FeRu₃Ga₄ (space group P4/mmm) by r²SCAN => volume 13.4 A^3/atom
Nb4CrSi3 (space group I4/mcm), (101) surface, 10.9 Å film by PET-OMat-S (machine-learned potential) => surface formation energy 2.27 J m⁻²